Relaxed structures from a DFT study of S on Ge's site next to interstitial F in Ge (Fd-3m)

They can include metastable forms and reference structures, such as a clean host or a free molecule. Learned potentials proposed many of the starting structures, and made any amorphous part.

A periodic cell (FGe215S, charge -1), relaxed in HSE06:
217
Lattice="-16.9712 0.0001 0 -0.0001 16.9732 0 0 0 -16.9735" pbc="T T T"
Ge -16.272 0.708 -16.257
Ge -10.607 0.702 -16.267
Ge -4.944 0.694 -16.267
Ge -13.446 3.531 -16.271
Ge -7.774 3.525 -16.276
Ge -16.265 6.371 -16.26
Ge -10.614 6.353 -16.29
Ge -4.954 6.352 -16.28
Ge -13.391 9.185 -16.308
Ge -7.844 9.197 -16.325
Ge -2.114 9.188 -16.276
Ge -16.26 12.018 -16.267
Ge -10.607 12.024 -16.256
Ge -4.952 12.021 -16.261
Ge -7.776 14.847 -16.261
Ge -13.438 14.85 -16.262
Ge -2.131 3.558 -16.244
Ge -2.12 14.821 -16.243
Ge -6.464 7.746 -14.953
Ge -12.037 2.107 -14.858
Ge -6.363 2.106 -14.86
Ge -9.211 4.928 -14.874
Ge -12.005 7.773 -14.865
Ge -14.781 10.615 -14.915
Ge -3.546 10.579 -14.863
Ge -9.191 16.262 -14.85
Ge -0.712 2.128 -14.843
Ge -14.847 4.953 -14.849
Ge -3.529 4.983 -14.819
Ge -0.689 7.805 -14.842
Ge -9.185 10.615 -14.844
Ge -12.021 13.442 -14.843
Ge -6.365 13.433 -14.84
Ge -0.726 13.375 -14.808
Ge -14.866 16.251 -14.848
Ge -3.534 16.252 -14.843
Ge -5.099 9.19 -13.583
Ge -7.814 6.344 -13.458
Ge -16.162 9.211 -13.501
Ge -13.448 0.691 -13.438
Ge -7.773 0.695 -13.435
Ge -2.121 0.701 -13.433
Ge -16.265 3.542 -13.431
Ge -10.614 3.512 -13.449
Ge -4.954 3.522 -13.45
Ge -13.41 6.358 -13.443
Ge -2.096 6.413 -13.389
Ge -10.601 9.191 -13.442
Ge -13.434 12.023 -13.434
Ge -7.761 12.015 -13.411
Ge -2.164 11.957 -13.365
Ge -16.283 14.832 -13.43
Ge -4.938 14.833 -13.422
Ge -10.603 14.85 -13.432
Ge -3.894 7.619 -12.183
Ge -6.464 4.849 -12.056
Ge -14.85 2.116 -12.023
Ge -9.23 2.072 -12.03
Ge -3.54 2.116 -12.024
Ge -12.005 4.937 -12.028
Ge -0.689 4.96 -11.997
Ge -14.824 7.767 -12.034
Ge -9.189 7.78 -12.022
Ge -12.013 10.609 -12.024
Ge -6.32 10.623 -11.998
Ge -0.57 10.591 -12.035
Ge -14.879 13.414 -12.01
Ge -9.185 13.439 -12.019
Ge -3.569 13.406 -11.969
Ge -12.043 16.241 -12.022
Ge -6.36 16.253 -12.019
Ge -0.714 16.257 -12.013
S -1.277 8.58 -11.222
F -4.052 8.911 -10.891
Ge -16.262 0.7 -10.608
Ge -10.617 0.658 -10.604
Ge -4.949 0.7 -10.604
Ge -13.391 3.494 -10.617
Ge -7.844 3.477 -10.604
Ge -2.114 3.525 -10.614
Ge -5.099 6.219 -10.611
Ge -16.163 6.301 -10.591
Ge -10.601 6.36 -10.611
Ge -13.423 9.188 -10.614
Ge -7.749 9.183 -10.619
Ge -10.594 12.017 -10.606
Ge -13.451 14.83 -10.604
Ge -7.754 14.829 -10.595
Ge -2.119 14.835 -10.599
Ge -4.842 11.924 -10.49
Ge -16.28 12.04 -10.523
Ge -3.166 10.489 -9.313
Ge -11.993 2.098 -9.19
Ge -6.367 2.118 -9.196
Ge -0.704 2.114 -9.193
Ge -14.781 4.887 -9.186
Ge -3.546 4.939 -9.223
Ge -9.185 4.958 -9.187
Ge -12.013 7.778 -9.192
Ge -6.32 7.804 -9.178
Ge -0.57 7.767 -9.211
Ge -14.816 10.617 -9.185
Ge -9.168 10.6 -9.201
Ge -12.011 13.435 -9.194
Ge -6.325 13.399 -9.207
Ge -9.175 16.249 -9.194
Ge -14.846 16.266 -9.187
Ge -3.536 16.256 -9.188
Ge -0.75 13.446 -9.112
Ge -4.842 9.311 -7.878
Ge -13.433 0.711 -7.777
Ge -7.783 0.711 -7.776
Ge -2.124 0.705 -7.777
Ge -16.26 3.535 -7.784
Ge -10.607 3.546 -7.778
Ge -4.952 3.541 -7.78
Ge -13.434 6.368 -7.779
Ge -7.761 6.39 -7.786
Ge -2.164 6.437 -7.845
Ge -10.594 9.196 -7.785
Ge -16.28 9.279 -7.761
Ge -13.42 12.035 -7.766
Ge -7.762 12.022 -7.779
Ge -4.959 14.85 -7.769
Ge -16.263 14.866 -7.766
Ge -10.601 14.852 -7.778
Ge -2.235 12.092 -7.709
Ge -14.853 2.124 -6.36
Ge -9.195 2.129 -6.365
Ge -3.54 2.123 -6.368
Ge -12.021 4.959 -6.359
Ge -6.365 4.962 -6.369
Ge -0.726 4.993 -6.426
Ge -14.879 7.791 -6.388
Ge -9.185 7.783 -6.363
Ge -3.569 7.832 -6.395
Ge -12.011 10.607 -6.367
Ge -6.325 10.595 -6.403
Ge -0.75 10.69 -6.356
Ge -14.85 13.445 -6.357
Ge -9.188 13.431 -6.371
Ge -12.02 16.267 -6.365
Ge -6.369 16.27 -6.366
Ge -3.543 13.522 -6.28
Ge -0.707 16.279 -6.348
Ge -10.606 0.709 -4.951
Ge -13.438 3.54 -4.952
Ge -7.776 3.541 -4.955
Ge -2.12 3.559 -4.98
Ge -16.283 6.372 -4.97
Ge -10.603 6.37 -4.952
Ge -4.938 6.38 -4.969
Ge -13.452 9.198 -4.972
Ge -7.754 9.207 -4.973
Ge -2.119 9.203 -4.967
Ge -4.959 12.033 -4.952
Ge -7.779 14.85 -4.952
Ge -16.263 0.717 -4.94
Ge -4.952 0.709 -4.948
Ge -16.263 12.035 -4.935
Ge -10.601 12.024 -4.95
Ge -13.432 14.855 -4.946
Ge -2.122 14.911 -4.891
Ge -14.866 4.954 -3.551
Ge -12.043 7.78 -3.56
Ge -9.175 10.608 -3.553
Ge -12.024 2.122 -3.538
Ge -6.366 2.122 -3.54
Ge -0.714 2.14 -3.541
Ge -9.191 4.952 -3.54
Ge -3.534 4.959 -3.55
Ge -6.36 7.783 -3.548
Ge -0.714 7.789 -3.545
Ge -14.846 10.614 -3.536
Ge -3.536 10.614 -3.545
Ge -12.019 13.437 -3.535
Ge -6.369 13.435 -3.531
Ge -0.707 13.454 -3.523
Ge -14.85 16.27 -3.532
Ge -9.193 16.264 -3.538
Ge -3.539 16.308 -3.493
Ge -10.617 9.197 -2.171
Ge -13.436 0.709 -2.119
Ge -7.778 0.704 -2.124
Ge -2.121 0.738 -2.09
Ge -16.272 3.544 -2.12
Ge -10.607 3.535 -2.127
Ge -4.944 3.535 -2.134
Ge -13.448 6.364 -2.137
Ge -7.773 6.367 -2.134
Ge -2.121 6.368 -2.127
Ge -16.262 9.194 -2.129
Ge -4.949 9.198 -2.129
Ge -13.433 12.025 -2.117
Ge -7.783 12.026 -2.117
Ge -2.124 12.024 -2.123
Ge -16.264 14.862 -2.111
Ge -10.607 14.85 -2.119
Ge -4.952 14.853 -2.119
Ge -9.23 7.772 -0.757
Ge -14.861 2.119 -0.71
Ge -9.196 2.116 -0.712
Ge -3.539 2.143 -0.685
Ge -12.037 4.944 -0.722
Ge -6.363 4.941 -0.723
Ge -0.712 4.958 -0.7
Ge -14.85 7.779 -0.713
Ge -3.54 7.778 -0.712
Ge -11.993 10.612 -0.731
Ge -6.367 10.606 -0.71
Ge -0.704 10.609 -0.714
Ge -14.853 13.442 -0.704
Ge -9.195 13.437 -0.699
Ge -3.54 13.433 -0.706
Ge -12.024 16.263 -0.706
Ge -6.367 16.261 -0.706
Ge -0.714 16.261 -0.688

A periodic cell (FGe215S, net moment 1 μB), relaxed in HSE06:
217
Lattice="-16.9712 0.0001 0 -0.0001 16.9732 0 0 0 -16.9735" pbc="T T T"
Ge -16.275 0.696 -16.261
Ge -10.619 0.713 -16.269
Ge -4.952 0.723 -16.277
Ge -13.442 3.53 -16.263
Ge -7.779 3.54 -16.269
Ge -2.126 3.54 -16.268
Ge -10.595 6.361 -16.268
Ge -4.961 6.37 -16.272
Ge -7.811 9.2 -16.302
Ge -2.166 9.242 -16.252
Ge -10.612 12.027 -16.277
Ge -4.998 12.054 -16.317
Ge -13.448 14.851 -16.266
Ge -7.799 14.867 -16.282
Ge -16.263 6.401 -16.24
Ge -13.447 9.186 -16.245
Ge -16.304 12.036 -16.242
Ge -2.13 14.819 -16.234
Ge -6.362 2.133 -14.852
Ge -0.713 2.122 -14.853
Ge -3.54 4.958 -14.859
Ge -12.007 7.772 -14.851
Ge -6.431 7.766 -14.899
Ge -9.2 10.615 -14.864
Ge -3.628 10.663 -14.888
Ge -12.015 13.449 -14.863
Ge -6.39 13.458 -14.873
Ge -9.201 16.28 -14.856
Ge -3.545 16.279 -14.867
Ge -12.034 2.114 -14.844
Ge -9.193 4.941 -14.843
Ge -14.851 4.952 -14.849
Ge -0.75 7.821 -14.832
Ge -14.851 10.65 -14.839
Ge -0.783 13.36 -14.775
Ge -14.869 16.249 -14.845
Ge -5.04 9.198 -13.532
Ge -7.792 12.036 -13.451
Ge -16.304 14.827 -13.451
Ge -4.998 14.902 -13.469
Ge -13.454 0.696 -13.435
Ge -7.788 0.726 -13.444
Ge -2.126 0.706 -13.441
Ge -16.272 3.54 -13.44
Ge -10.601 3.516 -13.437
Ge -4.945 3.548 -13.435
Ge -13.376 6.31 -13.447
Ge -7.778 6.354 -13.432
Ge -2.139 6.38 -13.439
Ge -16.153 9.12 -13.418
Ge -10.595 9.19 -13.441
Ge -13.4 12.022 -13.437
Ge -10.612 14.862 -13.442
Ge -2.23 11.905 -13.319
Ge -3.508 7.918 -12.128
Ge -14.851 13.425 -12.064
Ge -3.628 13.473 -12.077
Ge -14.859 2.121 -12.023
Ge -9.181 2.131 -12.017
Ge -3.533 2.125 -12.025
Ge -11.99 4.918 -12.006
Ge -6.309 4.997 -12.008
Ge -0.721 4.953 -12.029
Ge -14.751 7.705 -12.009
Ge -9.184 7.778 -12.021
Ge -11.999 10.601 -12.016
Ge -6.375 10.628 -12.043
Ge -9.2 13.449 -12.03
Ge -12.034 16.26 -12.021
Ge -6.387 16.293 -12.028
Ge -0.717 16.258 -12.024
Ge -2.387 10.096 -11.511
S -0.036 9.968 -11.383
Ge -2.166 14.838 -10.656
Ge -16.27 0.7 -10.613
Ge -10.614 0.713 -10.611
Ge -4.95 0.711 -10.613
Ge -13.424 3.512 -10.603
Ge -2.117 3.533 -10.603
Ge -7.748 3.559 -10.616
Ge -16.213 6.309 -10.626
Ge -10.589 6.357 -10.604
Ge -4.859 6.458 -10.631
Ge -13.397 9.179 -10.594
Ge -7.769 9.204 -10.618
Ge -10.595 12.026 -10.605
Ge -5.04 12.117 -10.612
Ge -13.447 14.83 -10.601
Ge -7.811 14.887 -10.615
Ge -16.153 12.003 -10.535
F -1.905 8.329 -9.744
Ge -3.508 10.714 -9.333
Ge -12.015 2.114 -9.185
Ge -6.354 2.132 -9.196
Ge -0.705 2.113 -9.19
Ge -14.827 4.912 -9.175
Ge -9.169 4.953 -9.191
Ge -3.506 4.976 -9.197
Ge -11.996 7.762 -9.177
Ge -6.335 7.798 -9.212
Ge -9.184 10.606 -9.193
Ge -12.007 13.437 -9.187
Ge -0.75 13.417 -9.236
Ge -6.431 13.484 -9.181
Ge -14.849 16.264 -9.2
Ge -9.206 16.288 -9.191
Ge -3.539 16.259 -9.203
Ge -14.751 10.595 -9.12
Ge -0.511 7.526 -8.941
Ge -4.859 9.216 -7.873
Ge -13.424 0.689 -7.774
Ge -7.774 0.718 -7.784
Ge -2.123 0.696 -7.784
Ge -16.25 3.501 -7.761
Ge -10.596 3.538 -7.782
Ge -4.935 3.553 -7.794
Ge -13.427 6.355 -7.77
Ge -7.748 6.376 -7.791
Ge -10.589 9.19 -7.771
Ge -7.778 12.018 -7.769
Ge -2.139 12.024 -7.795
Ge -16.263 14.825 -7.816
Ge -10.595 14.853 -7.776
Ge -4.961 14.857 -7.785
Ge -16.213 9.211 -7.723
Ge -13.376 12.033 -7.725
Ge -2.082 6.223 -7.638
Ge -14.834 2.095 -6.352
Ge -9.188 2.124 -6.365
Ge -3.532 2.122 -6.372
Ge -12.011 4.944 -6.358
Ge -6.35 4.955 -6.37
Ge -9.169 7.776 -6.367
Ge -3.506 7.782 -6.39
Ge -6.309 10.594 -6.412
Ge -0.721 10.614 -6.368
Ge -14.851 13.435 -6.366
Ge -9.193 13.428 -6.356
Ge -3.54 13.444 -6.373
Ge -0.706 16.246 -6.381
Ge -12.015 16.253 -6.356
Ge -6.367 16.272 -6.367
Ge -0.669 4.843 -6.258
Ge -14.827 7.761 -6.327
Ge -11.99 10.592 -6.333
Ge -10.603 0.707 -4.951
Ge -4.954 0.715 -4.959
Ge -7.772 3.542 -4.957
Ge -10.596 6.367 -4.953
Ge -4.935 6.379 -4.968
Ge -7.748 9.202 -4.974
Ge -16.272 12.025 -4.955
Ge -4.945 12.02 -4.963
Ge -7.779 14.854 -4.955
Ge -2.126 14.853 -4.955
Ge -16.264 0.686 -4.947
Ge -13.429 3.529 -4.944
Ge -2.126 3.474 -4.889
Ge -16.25 6.346 -4.916
Ge -13.424 9.188 -4.926
Ge -2.117 9.188 -4.948
Ge -10.601 12.023 -4.93
Ge -13.442 14.848 -4.945
Ge -12.016 2.116 -3.531
Ge -6.365 2.126 -3.541
Ge -0.701 2.08 -3.495
Ge -14.834 4.937 -3.51
Ge -9.188 4.95 -3.539
Ge -3.532 4.957 -3.537
Ge -12.015 7.77 -3.528
Ge -6.354 7.781 -3.546
Ge -0.705 7.776 -3.527
Ge -14.859 10.608 -3.536
Ge -9.181 10.602 -3.546
Ge -3.533 10.61 -3.54
Ge -12.034 13.429 -3.528
Ge -6.362 13.437 -3.548
Ge -0.713 13.439 -3.537
Ge -14.854 16.255 -3.524
Ge -9.193 16.265 -3.537
Ge -3.537 16.276 -3.546
Ge -13.44 0.706 -2.12
Ge -7.781 0.712 -2.126
Ge -2.126 0.681 -2.096
Ge -16.264 3.533 -2.1
Ge -10.603 3.536 -2.121
Ge -4.954 3.544 -2.13
Ge -13.424 6.359 -2.104
Ge -7.774 6.369 -2.133
Ge -2.123 6.369 -2.111
Ge -16.27 9.198 -2.115
Ge -10.614 9.196 -2.128
Ge -4.95 9.198 -2.126
Ge -13.454 12.02 -2.111
Ge -7.788 12.029 -2.14
Ge -2.126 12.026 -2.12
Ge -16.275 14.846 -2.11
Ge -10.619 14.854 -2.128
Ge -4.952 14.862 -2.137
Ge -14.854 2.109 -0.697
Ge -9.193 2.122 -0.706
Ge -3.537 2.131 -0.717
Ge -12.015 4.942 -0.695
Ge -6.366 4.952 -0.714
Ge -0.705 4.966 -0.687
Ge -14.849 7.785 -0.705
Ge -9.206 7.776 -0.73
Ge -3.539 7.788 -0.7
Ge -12.034 10.607 -0.701
Ge -6.387 10.613 -0.734
Ge -0.716 10.61 -0.699
Ge -14.869 13.43 -0.69
Ge -9.201 13.441 -0.722
Ge -3.545 13.452 -0.72
Ge -0.724 16.238 -0.68
Ge -12.029 16.265 -0.706
Ge -6.366 16.273 -0.715

A periodic cell (FGe215S, charge +1), relaxed in HSE06:
217
Lattice="-16.9712 0.0001 0 -0.0001 16.9732 0 0 0 -16.9735" pbc="T T T"
Ge -16.259 0.713 -16.264
Ge -10.616 0.698 -16.266
Ge -4.953 0.71 -16.267
Ge -13.428 3.528 -16.265
Ge -7.795 3.52 -16.267
Ge -2.129 3.523 -16.259
Ge -16.24 6.338 -16.269
Ge -4.984 6.331 -16.278
Ge -10.604 6.362 -16.267
Ge -13.408 9.193 -16.265
Ge -7.791 9.186 -16.259
Ge -10.602 12.027 -16.264
Ge -4.977 12.046 -16.269
Ge -16.232 12.055 -16.292
Ge -13.435 14.852 -16.259
Ge -7.786 14.859 -16.265
Ge -2.122 14.879 -16.265
Ge -2.385 8.93 -16.003
Ge -12.019 2.116 -14.851
F -3.468 7.847 -14.919
Ge -14.852 10.58 -14.867
Ge -12.017 13.44 -14.855
Ge -0.735 13.435 -14.867
Ge -14.847 16.27 -14.855
Ge -9.199 16.268 -14.851
Ge -6.373 2.117 -14.849
Ge -0.703 2.12 -14.849
Ge -14.833 4.933 -14.844
Ge -9.198 4.942 -14.849
Ge -3.541 4.931 -14.847
Ge -0.611 7.726 -14.798
Ge -12.01 7.771 -14.843
Ge -6.384 7.774 -14.847
Ge -9.194 10.612 -14.849
Ge -3.589 10.704 -14.798
Ge -6.381 13.453 -14.844
Ge -3.544 16.277 -14.843
Ge -13.447 12.035 -13.454
Ge -16.252 14.84 -13.454
Ge -13.432 0.705 -13.435
Ge -7.784 0.704 -13.435
Ge -2.121 0.71 -13.434
Ge -16.26 3.529 -13.429
Ge -10.61 3.531 -13.435
Ge -4.953 3.523 -13.435
Ge -2.11 6.331 -13.403
Ge -13.431 6.361 -13.433
Ge -7.792 6.362 -13.435
Ge -16.24 9.196 -13.41
Ge -10.604 9.195 -13.434
Ge -4.984 9.205 -13.403
Ge -7.786 12.027 -13.429
Ge -2.119 12.046 -13.41
Ge -10.609 14.855 -13.435
Ge -4.954 14.856 -13.433
Ge -14.845 2.116 -12.023
Ge -9.193 2.122 -12.02
Ge -3.538 2.117 -12.014
Ge -12.02 4.946 -12.018
Ge -0.697 4.925 -11.997
Ge -6.363 4.952 -12.024
Ge -14.834 7.772 -12.006
Ge -9.198 7.777 -12.014
Ge -3.541 7.774 -12.003
Ge -12.032 10.605 -12.034
Ge -6.39 10.619 -11.997
Ge -0.714 10.601 -12.014
Ge -14.853 13.434 -12.022
Ge -9.198 13.442 -12.023
Ge -3.543 13.453 -12.006
Ge -12.021 16.267 -12.022
Ge -6.369 16.267 -12.018
Ge -0.71 16.255 -12.034
Ge -16.264 0.702 -10.615
Ge -10.606 0.708 -10.608
Ge -4.952 0.704 -10.603
Ge -13.436 3.534 -10.606
Ge -7.777 3.538 -10.61
Ge -2.12 3.52 -10.592
Ge -16.26 6.357 -10.601
Ge -10.61 6.363 -10.603
Ge -4.953 6.362 -10.595
Ge -13.428 9.193 -10.6
Ge -7.795 9.195 -10.592
Ge -2.129 9.186 -10.595
Ge -16.267 12.02 -10.609
Ge -10.613 12.023 -10.615
Ge -4.958 12.027 -10.601
Ge -13.435 14.852 -10.61
Ge -7.781 14.851 -10.606
Ge -2.122 14.859 -10.6
Ge -12.02 2.122 -9.194
Ge -6.367 2.122 -9.194
Ge -0.706 2.11 -9.182
Ge -9.193 4.948 -9.194
Ge -3.538 4.942 -9.189
Ge -14.845 4.95 -9.188
Ge -12.019 7.779 -9.188
Ge -6.373 7.777 -9.189
Ge -0.703 7.777 -9.193
Ge -14.848 10.61 -9.196
Ge -9.205 10.609 -9.182
Ge -3.538 10.612 -9.193
Ge -12.019 13.439 -9.198
Ge -6.365 13.442 -9.188
Ge -0.706 13.439 -9.196
Ge -14.848 16.269 -9.198
Ge -9.192 16.267 -9.194
Ge -3.537 16.268 -9.188
Ge -13.435 0.71 -7.782
Ge -7.779 0.708 -7.78
Ge -2.121 0.698 -7.77
Ge -16.264 3.542 -7.774
Ge -10.606 3.535 -7.78
Ge -4.952 3.531 -7.777
Ge -13.432 6.363 -7.777
Ge -7.784 6.363 -7.777
Ge -2.121 6.362 -7.783
Ge -16.259 9.192 -7.785
Ge -10.616 9.194 -7.77
Ge -4.953 9.195 -7.783
Ge -13.431 12.024 -7.786
Ge -7.772 12.023 -7.774
Ge -2.123 12.027 -7.785
Ge -16.263 14.856 -7.786
Ge -10.605 14.852 -7.782
Ge -4.952 14.855 -7.777
Ge -14.848 2.126 -6.368
Ge -9.192 2.122 -6.366
Ge -3.536 2.116 -6.367
Ge -12.021 4.949 -6.366
Ge -6.369 4.946 -6.366
Ge -0.71 4.961 -6.354
Ge -14.847 7.782 -6.369
Ge -9.199 7.779 -6.367
Ge -3.544 7.771 -6.376
Ge -12.026 10.615 -6.361
Ge -6.353 10.605 -6.354
Ge -0.705 10.611 -6.38
Ge -9.189 13.439 -6.368
Ge -3.533 13.44 -6.369
Ge -14.837 13.45 -6.382
Ge -12.017 16.271 -6.37
Ge -6.365 16.267 -6.366
Ge -0.701 16.261 -6.361
Ge -16.263 0.714 -4.955
Ge -10.604 0.71 -4.951
Ge -4.952 0.705 -4.954
Ge -13.435 3.538 -4.951
Ge -2.122 3.528 -4.958
Ge -10.609 6.363 -4.954
Ge -4.954 6.361 -4.955
Ge -13.435 9.187 -4.951
Ge -7.786 9.193 -4.958
Ge -2.122 9.193 -4.978
Ge -16.255 12.032 -4.983
Ge -10.6 12.024 -4.955
Ge -13.43 14.858 -4.957
Ge -7.777 14.852 -4.951
Ge -2.128 14.852 -4.951
Ge -7.781 3.534 -4.95
Ge -16.252 6.382 -4.939
Ge -4.933 12.035 -4.939
Ge -3.543 4.933 -3.552
Ge -6.381 7.772 -3.552
Ge -14.828 10.654 -3.558
Ge -0.661 13.459 -3.558
Ge -12.019 2.126 -3.538
Ge -6.364 2.116 -3.54
Ge -0.706 2.124 -3.538
Ge -14.853 4.95 -3.533
Ge -9.198 4.95 -3.54
Ge -12.017 7.782 -3.539
Ge -0.735 7.795 -3.534
Ge -9.19 10.61 -3.538
Ge -3.52 10.58 -3.534
Ge -6.365 13.434 -3.533
Ge -12.004 13.45 -3.549
Ge -14.837 16.283 -3.549
Ge -9.189 16.269 -3.538
Ge -3.533 16.27 -3.539
Ge -16.232 9.22 -2.154
Ge -2.095 12.055 -2.154
Ge -13.431 0.714 -2.123
Ge -7.772 0.702 -2.122
Ge -2.123 0.713 -2.126
Ge -16.267 3.537 -2.119
Ge -10.613 3.542 -2.122
Ge -4.958 3.529 -2.126
Ge -2.119 6.338 -2.145
Ge -13.447 6.382 -2.134
Ge -7.786 6.357 -2.126
Ge -10.602 9.192 -2.126
Ge -4.977 9.196 -2.145
Ge -13.403 12.032 -2.131
Ge -7.777 12.02 -2.119
Ge -4.933 14.84 -2.134
Ge -16.255 14.884 -2.131
Ge -10.6 14.856 -2.123
Ge -3.589 7.726 -0.803
S -0.635 10.681 -0.78
Ge -14.828 13.459 -0.753
Ge -14.848 2.124 -0.708
Ge -9.205 2.11 -0.708
Ge -3.538 2.12 -0.711
Ge -6.39 4.925 -0.717
Ge -0.714 4.942 -0.7
Ge -12.032 4.961 -0.704
Ge -14.852 7.795 -0.679
Ge -9.194 7.777 -0.711
Ge -12.006 10.611 -0.71
Ge -6.373 10.601 -0.7
Ge -9.19 13.439 -0.708
Ge -3.52 13.435 -0.679
Ge -12.026 16.262 -0.714
Ge -6.354 16.255 -0.704
Ge -0.705 16.281 -0.71
